Task: estimate the r2SCAN result for EuPtAl (space group Pnma).
Answer: E_form -1.02 eV atom⁻¹

Q: What does r2SCAN give for Gd2Ir6Be11 (space group R-3m, no. 166)?
A: The E_form is -0.54 eV atom⁻¹.

Task: estimate the r2SCAN result for RbAgI3 (space group P21/c).
Answer: E_form -0.81 eV atom⁻¹

Task: estimate the r²SCAN+U result for Mg3CoO4 (space group I4/mmm, no. 139).
Answer: E_form -2.60 eV atom⁻¹